Computed values

## orthorhombic Nb₈Mo₆FeNi (space group Fmmm)
MACE-MPA-0 (machine-learned potential) results
formation energy: -0.10 eV/atom

## monoclinic Sr₂InAs₂ (space group Cc), neutral hydrogen at an interstitial site (Hᵢ), 30-atom supercell, elemental reference states
r2SCAN results
formation energy: -0.31 eV

## La3Ag2Zn (space group P4/mmm), (110) surface, 10.6 Å film
vdW-DF2 results
work function: 3.30 eV

## Ca3Au2Ga7 (space group C2/m), neutral Ga-on-Au antisite, 36-atom cell
HSE06 results
density of states within about 0.4 eV of the Fermi level: 0.279 states/eV per atom

## tetragonal Ti₂Nb (001) (space group I4/mmm), slab thickness = 13.1 Å
HISS results
work function: 3.34 eV

## ZrS2IBr (space group P-1), sheet, 1 layer
r2SCAN+D3(BJ) results
formation energy: -1.36 eV/atom

## monoclinic NbTeSeI₂ (space group C2/m), atomically thin sheet, 2-layer slab
rev-vdW-DF2 results
computed smallest direct gap: 0.756 eV

## tetragonal La₂NiAl₄Ge₂ (100) (space group I4/mmm), slab thickness = 6.3 Å
HSE06 results
computed band gap: 0.00 eV

## orthorhombic In₄GaAs₂Sb₃ (100) (space group Imm2), slab thickness = 6.7 Å
LDA results
electron affinity: 4.61 eV

## orthorhombic Pb₆SeTe₅ (space group Pmmm)
r2SCAN+rVV10 results
computed widest gap near the Fermi level: 0.756 eV
computed gap between filled and empty levels: 0.756 eV

## InGa6As3Sb4 (space group Imm2), neutral Ga vacancy (site 4 of 6), 28-atom cell, from the pure elements
r2SCAN+SOC results
remark: doubtful: it includes the strain energy of another functional's geometry
formation energy: 3.45 eV

## tetragonal Co₂B (space group I4/mcm)
PBEsol+DMFT results
largest lasting moment of a d shell in the paramagnet: 0.429 μB
largest instantaneous moment of a d shell: 1.483 μB

## HfTiSe3Te (space group P21/m), Nb substituting for Ti, 1 in 4
PBEsol results
remark: doubtful: it includes the strain energy of another functional's geometry
substitution energy: 1.03 eV

## monoclinic ordered RbCl₀.₈I₀.₂ (100) (space group C2/m), slab thickness = 13.6 Å
HSE06 results
mean distance to the nearest neighbour: 3.255 Å
distance between the film's outermost nuclei: 12.66 Å
shortest distance between two atoms: 3.087 Å

## monoclinic LuNbO₄ (space group C2/m)
HSE12 results
computed smallest direct gap: 5.959 eV

## monoclinic CuIn₅Se₈ (space group C2), neutral vacant selenium site (Vac_Se) (site 3 of 4), 28-atom supercell, elemental reference states
HSE06 results
remark: doubtful: it includes the strain energy of another functional's geometry
formation energy: 1.54 eV

## hexagonal Sc₂Fe₃Al (space group P6₃/mmc)
r2SCAN results
remark: doubtful
formation energy: -0.26 eV/atom

## Mn2Pd4InSn (space group R-3m), neutral Sn-on-Mn antisite, 32-atom cell, from the pure elements
HSE06 results
remark: doubtful: it includes the strain energy of another functional's geometry
formation energy: 1.12 eV

## Te4O9 (space group R-3), Sb substituting for Te (6-fold site), 1 in 8
LDA results
remark: doubtful: the moment doesn't fit the electron count, so bands are partly filled on this k-mesh
net spin moment of the cell: 0.540 μB
largest spin moment on one atom: 0.023 μB

## VSn2Se6 (space group P-31m), sheet, 2 layers
r2SCAN+D3(BJ) results
mean distance to the nearest neighbour: 2.534 Å
height between the outermost atoms: 8.980 Å
mean spacing of the layers: 5.975 Å

## 1T-HfTe₂, tungsten on the hafnium site (W_Hf), substituted fraction x = 1/9
N12 results
remark: doubtful: it includes the strain energy of another functional's geometry
substitution energy: 2.79 eV

## tetragonal ordered FeGa₀.₂Al₀.₈ (110) (space group P4/mmm), slab thickness = 6.0 Å
r2SCAN results
remark: doubtful
work function: 4.48 eV

## monoclinic YPdGe₂ (010) (space group P2₁/m), slab thickness = 8.5 Å
HSE06 results
remark: doubtful: it includes the strain energy of another functional's geometry
surface energy: 0.92 J/m2

## trigonal HfZr₂Ta₃N₆ (space group P3m1), sodium on the tantalum site (Na_Ta) (site 1 of 3), substituted fraction x = 1/12
HISS results
density of states within about 0.4 eV of the Fermi level: 0.188 states/eV per atom

## monoclinic CuNiO₂ (100) (space group C2/m), slab thickness = 9.7 Å
r2SCAN+rVV10 results
remark: doubtful
largest spin moment on one atom: 1.554 μB

## monoclinic W₆Mo (space group C2/m)
EAM (force field) results
lowest optical phonon at the zone centre (negative if imaginary): 94.34 cm⁻¹

## monoclinic Ba₂Cu₂Cr₂Te₅S (space group Pm)
PBEsol results
magnetic moment: 0.50 μB/atom

## hexagonal Zr₃NbC₂N₂ (space group P6̄m2), neutral vacant carbon site (Vac_C), 32-atom supercell, elemental reference states
PBEsol results
formation energy: 0.79 eV

## orthorhombic BaAl₄O₇ (space group Pmn2₁)
PBEsol results
computed widest gap near the Fermi level: 4.244 eV
computed gap between filled and empty levels: 4.244 eV

## TiRuSi (space group Pnma), As substituting for Si, 1 in 8
r2SCAN results
lattice constant a: 6.131 Å
lattice constant b: 3.929 Å
lattice constant c: 7.207 Å
mean distance from the doped site to its 9 nearest neighbours: 2.611 Å
change in volume per atom: 0.312 %

## Co3NiAl4 (space group P4/mmm), neutral Al vacancy (next to 8 Co), 32-atom cell
r2SCAN results
remark: doubtful
density of states within about 0.4 eV of the Fermi level: 0.410 states/eV per atom
net spin moment of the cell: 1.098 μB
largest spin moment on one atom: 0.436 μB

## tetragonal TaAl (space group I4₁/amd)
HSE06 results
computed band gap: 0.00 eV
measured: TaAl (phase not stated): band gap 0 eV (metallic, no gap)